compound & case & functional & E$_{strained}$ − E$_{unstrained}$ [meV/atom] & mean in-plane 2D stress (positive = tensile) [N/m] \\
\hline
MoW$_{2}$S$_{4}$Se$_{2}$ & 2D sheet, -3% in-plane biaxial strain & Stillinger-Weber (force field) & 25.62 & -4.992 \\